Computed values

Calculations on Cu substituting for Si at the (112)[1-10] symmetric tilt grain boundary in C11b WSi2 (one solute atom per 0.82 nm²) with r²SCAN (remark: not checked against measurements) yield a solute segregation energy to the energetically preferred site from a substitutional site in bulk WSi2 (negative if bound) of -0.51 eV.